Task: estimate the HSE result for O-deficient site (V_O) with added N close to the a-SiO2/a-InGaZnO4 interface (3.3 Å into the a-InGaZnO4 from interface 1) (remark: one site in one model; a metastable level; the glass itself may hold the carrier; this method missed its lab check).
Answer: (0/-1) charge transition level above the VBM of amorphous InGaZnO4 1.75 eV

Task: estimate the a collision-limit estimate on ωB97M(2)//PBE0-D3(BJ) result for the gas-phase reaction [Mg(OSiMe3)2]2 → 2 Mg(OSiMe3)2 (remark: not checked against measurements).
Answer: upper bound on log10(k∞/s⁻¹) at 200 °C -9.3, upper bound on log10(k∞/s⁻¹) at 300 °C -4.0 and upper bound on log10(k∞/s⁻¹) at 400 °C -0.3

Task: estimate the r2SCAN+rVV10 result for h-BN-like Al0.83Sc0.17N with 50% Ga substitution on the cation sublattice, layers constrained to be planar (zero external stress, random alloy modelled by one Ga24Al16Sc8N48 SQS).
Answer: effective coordination number of gallium 4.1, average length of bonds to Ga 1.982 Å, effective coordination number of aluminum 4.3, average length of bonds to Al 1.957 Å, effective coordination number of scandium 4.7 and average length of bonds to Sc 2.107 Å

Q: What does ωB97M-V/C-PCM//B3LYP-D4 give for the aqueous cleavage of the Si-Si bond of SiH2(SiH3)-SiH3 (a cluster model of silicon) by water (helped by HF) (3 further explicit waters, etchant at 1 mol/L, direct path with no adduct) (remark: this method missed its lab check; the change with temperature is unreliable)?
A: The log₁₀(k_TST/s⁻¹) per bond (80 °C, [etchant] = 1 M) is -10.3.

Q: What does rev-vdW-DF2 give for the reaction C2* → 2 C* on Ru(0001) precovered with 11.8 F per nm² (simulation cell of 1.02 nm² in the surface plane) (remark: the barrier may be too high, as the path starts above the reactants' lowest state)?
A: The stretched C–C distance of the dissociating bond in the transition state is 1.99 Å, the imaginary frequency of the transition state (magnitude, rigid slab) is 412 cm-1, the Q_ads^TS (Bader, net) is -0.74 e and the zero-point vibrational energy correction to the forward reaction barrier is -0.07 eV.

Q: What does HSE06 ΔSCF on r2SCAN+rVV10 geometries give for a C atom (in C3H9Si; bonded to 3 H and Si; one of 3 alike) of the adsorbed product of the step N-H* + SiMe3(NMe2) → N-SiMe3* + HNMe2 on (101) face of alpha-cristobalite (SiO2) bearing 4.9 NH2 groups per square nanometer (adsorbed at an areal density of 0.61/nm²) (remark: its lab check passed, but had no case like this; one of several forms of this termination; the surface is metastable, as it has a lower form; the product may have lower forms)?
A: The C 1s binding energy (referenced to the vacuum level of the adsorbate-free surface, calibrated to one measured line) is 288.61 eV.

Q: What does r2SCAN+rVV10 give for substitutional Mo on the Si site in freestanding MoSi2N4 monolayer (remark: not checked against measurements)?
A: The formation energy when neutral (from bcc Mo and diamond-structure Si) is 4.57 eV.

Q: What does optB88-vdW//r2SCAN+rVV10 give for the reaction Si-H* + BCl3 → Si-Cl* + BHCl2 on H–Si(110) (every top-layer Si singly H-terminated) (lateral cell area: 1.25 nm²) (remark: not checked against measurements)?
A: The E(adsorbed products) − E(separated reactants) is -0.54 eV, the ΔE_rxn (separated reactants → separated products) is -0.25 eV and the by-product desorption energy is 0.28 eV.